First-principles data

formula & space group & system & method & remark & result \\
\hline
gas-phase dissociation GeMe(SiH3) → Ge(SiH3) + CH3 & - & - & CCSD(T)//ωB97X-D3(BJ) & not checked against measurements & bond dissociation energy at 0 K 2.65 eV \\
amorphous In-Ga-Zn-O (In:Ga:Zn = 4:1:1) & - & mean spectrum of 8 random O atoms, defect-free quenched configuration #4, spectral broadening 1 eV, measured ZnO peak used as the energy calibration standard & r2SCAN with half a core hole & not checked against measurements; a learned potential made the glass & peak absorption cross section at the oxygen K edge (1st peak out of 2) 0.91 Mb; O K-edge XANES peak height (absolute cross section, 2nd of 2 peaks) 1.06 Mb \\
LiPdGa$_2$ & Fm$\bar{3}$m & cell and coordinates from the r²SCAN meta-GGA & LAK + Boltzmann transport with a constant mean free path & the same calculation in r2SCAN missed its lab check & apparent carrier conc. n$_{Hall}$ at 295 K (from magnitude of avg. R$_H$) 2.52 ×10²² cm⁻³; Hall-effect mobility at 295 K per nm of carrier mean free path 2.19 cm² V⁻¹ s⁻¹ \\
3-layer MoS$_2$ slab in the AbA-CaC-AcA stacking configuration & - & atomic planes listed from the bottom, A/B/C for anions and a/b/c for cations & rev-vdW-DF2 & not checked against measurements & ⟨φ⟩_2 − ⟨φ⟩_1 (layer averages of the electrostatic potential at the atoms, numbered from the lowest layer) 69.7 mV; ⟨φ⟩_3 − ⟨φ⟩_2 (layer averages of the electrostatic potential at the atoms, numbered from the lowest layer) -8.8 mV \\
O-site N in amorphous Ga-Zn mixed oxide ([Ga]:[Zn] = 1:1) & - & first shell of the O site before the defect is introduced: Ga at 1.79 Å, Zn at 1.90 and 1.95 Å & DD-PBE0 & a learned potential made the glass; not checked against measurements, and a related check on crystals missed; a single hole may be bound too weakly; one site in one model & transition level ε(1-/0) measured down from the CBM 1.49 eV; transition level ε(1-/0) measured from the VBM 2.62 eV \\
tetragonal Hf$_{0.5}$Zr$_{0.5}$O$_2$ in P42/nmc with Ca at 3.12% of the cation sites, compensating O vacancies at 1.56% and non-compensating O vacancies at 1.56% of the O sites & - & cell and ions relaxed to zero stress, single Zr$_{16}$Hf$_{15}$CaO$_{62}$ SQS cell & HSE06 on r2SCAN+rVV10 geometries & not checked against measurements & E$_{HOMO}$ − E$_{HOMO}$(polar Pca2_1 phase), anion-aligned 0.29 eV; CBM relative to the polar Pca21 phase's CBM, anion-aligned 0.18 eV \\
magnesium and silicon co-doped AlN, hexagonal BN-like polymorph with planarity enforced, 4.17% and 4.17% of cation sites respectively & - & cell and ions relaxed to zero stress, single Al$_{44}$Mg$_2$Si$_2$N$_{48}$ SQS cell & DFT (LDA) & not checked against measurements & cell length a 3.279 Å; lattice constant c 4.104 Å \\
amorphous In-Ga-Zn-O (In:Ga:Zn = 3:1:1) & - & In atom (with a share of the trapped electrons; neighbours O at 2.01, 2.15, 2.17 and 2.36 Å; nearest metal Ga at 2.63 Å; 1.63 Å from the defect) at an O vacancy holding one H (charge -1; as H on metal; the missing O was bonded to 2 In and 2 Zn; nearest metals Ga at 1.6 Å, In at 1.6 Å, Zn at 2.1 Å, Ga at 3.2 Å and Zn at 3.4 Å) & HSE06 on r2SCAN geometries & such values missed their lab check, which had only other elements; a learned potential made the glass; it may ionize in a larger cell; metals trap two of the electrons, and in HSE06 such forms are almost never as stable as charge +1 & ¹¹⁵In C_Q 216 MHz; quadrupolar asymmetry 0.57 \\
clean Pt(111) & - & reaction MoO2Cl2 → MoO2Cl* + Cl* at a full inhibitor layer of aniline (bound by aniline → aniline*; 1.8 per nm²), less one molecule per cell,, 1.67 nm² supercell, gas pressure 10 Pa & transition-state theory on r2SCAN+rVV10 & not checked against measurements; the product can fall back, so it assumes a further step that takes 1 s; with estimated vibrations & log10 of the site-normalised net rate (s⁻¹) at 250 °C, parallel reactions not considered 1.9; log10 of the site-normalised net rate (s⁻¹) at 400 °C, parallel reactions not considered 1.6; log10 of the site-normalised net rate (s⁻¹) at 550 °C, parallel reactions not considered 0.4 \\
NiAl & Pm$\bar{3}$m & freestanding 1.07 nm (111) film, 13 atomic planes, Al termination on each side, ordered F adsorption on the top surface at 7.1 atoms nm⁻² & PBEsol on rescaled r2SCAN geometries & this method missed its lab check on elements' work functions & average work function of the top and bottom surfaces 5.93 eV \\
dissociative ionization of gaseous Ru(O)H into RuH + O⁺ + 2 e⁻ by electron impact & - & - & B2GP-PLYP-D3(BJ)//ωB97X-D3(BJ) & not checked against measurements & 0 K thermochemical limit for the reaction 18.76 eV \\
4H-SiC & P63mc & B on C's site next to N on C's site, in its lowest form at each charge & DD-r2SCAN & not checked against measurements & relaxation volume in charge state 0 2.2 Å³; slope of the defect formation energy versus biaxial strain in the (001) plane (tensile positive) for charge state 0 -64 meV/%; minimum ∂E$_{form}$/∂ε over orientations, uniaxial tension along [100] with lateral relaxation, charge state 0 -27 meV/%; highest slope of formation energy vs. tensile strain among defect orientations, uniaxial stress along [100], charge 0 -22 meV/% \\
3C-SiC (F-43m) with Te on 6.25% of the Si sites (3.0×10²¹ cm⁻³) & - & periodic array of neutral dopants, at the undoped r2SCAN lattice, no spin-orbit coupling & DFT (r2SCAN) & not checked against measurements & Fermi energy referenced to the CBM (RBA, dopant-free host, same electron density) 1.404 eV; Fermi-level DOS of the undoped crystal in the rigid-band approximation (RBA) at the same electron density n 8.1e+21 per eV per cm³ \\
a free-standing (100) film of 6 cation layers cut from non-polar orthorhombic (Pbcn) ZrO2 & - & indexed on a 5.0 × 5.6 × 5.2 Å cell, at +1.5% biaxial strain, bare & one-shot HSE06 on r2SCAN+rVV10 orbitals and geometries & this method missed its lab check; the Pbcn crystal isn't quite a minimum; the k-mesh can miss a band edge & depth of the bulk valence band maximum below the average of the two surface vacuum levels 8.55 eV \\
gas-phase reaction GaMe2(NH2) → GaMe(NH2) + Me & - & - & a collision-limit estimate on PBE0-D3(BJ) & not checked against measurements & upper limit of log10 k∞ (k∞ in s⁻¹) at 200 °C -16.0; upper limit of log10 k∞ (k∞ in s⁻¹) at 300 °C -10.0; upper limit of log10 k∞ (k∞ in s⁻¹) at 400 °C -5.8 \\
Ti at the Σ11 [1$\bar{1}$0] symmetric tilt grain boundary with (113) boundary plane in fcc Rh & - & GB solute coverage = 1.19 atoms nm⁻² & RPBE & the same calculation in r2SCAN missed its lab check & segregation energy at the most favorable segregation site, referenced to the lowest-energy bulk Rh site (negative means segregation is favorable) -0.04 eV \\
B3 AlP & - & O at an interstitial site & DD-RSH-CAM & - & nearest-neighbour distance d$_{NN}$ of O (neighbour: P), charge 0 1.58 Å; nearest-neighbour distance d$_{NN}$ of O (neighbour: Al), charge -2 1.95 Å \\
gas-phase ligand exchange between MoO$_2$Br$_2$ and AlH(CH$_3$)$_2$ to form MoH(O)$_2$Br and Al(CH$_3$)$_2$Br & - & - & ωB97X-D3(BJ) & - & Δ$_r$S(298 K, 1 bar) 9.5 J/(mol K); zero-point energy correction to the reaction enthalpy 3.1 kJ mol⁻¹ \\
6-cation-layer α-Ga$_2$O$_3$(0001) slab (corundum, R$\bar{3}$c) in vacuum & - & top and bottom surfaces each with 1 HF added per 22 Å², Miller indices of the 5.0 × 5.0 × 13.4 Å cell & r2SCAN+rVV10 & not checked against measurements & layer-averaged cation Bader charge (cation layer 1 from the surface, mean of top and bottom) 1.97 e; layer-averaged cation Bader charge (cation layer 2 from the surface, mean of top and bottom) 1.98 e; layer-averaged cation Bader charge (cation layer 3 from the surface, mean of top and bottom) 1.97 e \\
SF4 adsorbed on fluorinated monoclinic HfO2(-111), with 18.3 F per nm² & - & coverage 0.76 per nm², reacted: split into SF3 (unbound) and F (on Hf), 1 S-F bond opened & RPBE-D3//r2SCAN+rVV10 & not checked against measurements; the surface is metastable, as it has a lower form; other products may be lower & reactive adsorption energy from the gas (negative if exothermic) -0.38 eV \\
CH$_3$I on Mo(321) & - & - & rev-vdW-DF2 & this method missed its lab check on binding energies & adsorption Gibbs free energy ΔG$_{ads}$(T, p) at T = 200 °C and p = 10 Pa, harmonic approximation -0.19 eV; adsorption Gibbs free energy ΔG$_{ads}$(T, p) at T = 300 °C and p = 10 Pa, harmonic approximation 0.03 eV; adsorption Gibbs free energy ΔG$_{ads}$(T, p) at T = 400 °C and p = 10 Pa, harmonic approximation 0.25 eV \\
otherwise hydrogen-covered silicon (110) face & - & band of the symmetric Si-H stretch of SiH3 bonded to Si (one mode per cell) at the reacting site after the step SiH3Cl(g) → SiH3* + Cl* (at two bonded surface atoms (bare Si and bare Si)), lateral cell size 1.3 nm² & rev-vdW-DF2 & not checked against measurements; the product may have lower forms & infrared intensity per cell for polarization perpendicular to the surface 17 km/mol \\
β-Si$_3$N$_4$(0001) with surface densities of 6.0 nm⁻² for NH$_2$ and 6.0 nm⁻² for NH & - & band of the rock of NH2 bonded to Si (the higher in wavenumber of 2 such; one mode per cell) at the reacting site after the step N-H* + SiMe3(NMe2) → N-SiMe2(NMe2)* + CH4, lateral cell size 1.5 nm² & rev-vdW-DF2 & such values missed their lab check in r2SCAN+rVV10; the product may have lower forms & ν̃_harm 888 cm⁻¹ \\
the reaction Al(C2H5)3Cl* → Al(C2H5)2Cl* + C2H5* on Al-terminated Al3Ti(110) & - & - & harmonic transition-state theory on RPBE//rev-vdW-DF2 & an earlier saddle may be higher; only an estimate, as no saddle converged; further bonds break past the saddle & log10(k$_1$/s⁻¹), forward step, T = 200 °C 8.5; log10(k$_1$/s⁻¹), forward step, T = 300 °C 9.3; log10(k$_1$/s⁻¹), forward step, T = 400 °C 9.8; log10 of the backward rate constant in site⁻¹ s⁻¹ at 300 °C and unit coverages 7.2 \\